HSE gives SrPdTeO6 (space group P312) a calculated band gap of 3.43 eV. r²SCAN gives SrY3Mg4 (space group P4/mmm) a calculated band gap of 0.00 eV. r²SCAN predicts that rhombohedral KCu4Sb2 (space group R-3m) has a calculated band gap of 0.00 eV. r²SCAN+rVV10 predicts that AuSe2O5 (space group C2/c) has a calculated band gap of 0.63 eV. HSE predicts that monoclinic NbS2Cl2 (space group C2/m) has a calculated band gap of 2.40 eV. Experimentally, it has a band gap of 1.89 eV (single crystal, 298 K, indirect, optical absorption). r²SCAN+rVV10 gives orthorhombic CeAm3As4 (space group Cmmm) a calculated band gap of 0.00 eV. HSE gives orthorhombic AgScZrS4 (space group Imma) a calculated band gap of 1.39 eV. HSE gives triclinic Mg5I2O12 (space group P1) a calculated band gap of 4.49 eV. GW (G0W0@r²SCAN) predicts that monoclinic HgCd2Se3 (space group Cc) has a calculated band gap of 0.89 eV. HSE predicts that monoclinic IrV2Te6 (space group C2/m) has a calculated band gap of 0.00 eV. r²SCAN gives orthorhombic Pt3Cu2In (space group Cmmm) a calculated band gap of 0.00 eV. HSE predicts that orthorhombic LaCoNb2N4 (space group Cmcm) has a calculated band gap of 0.00 eV.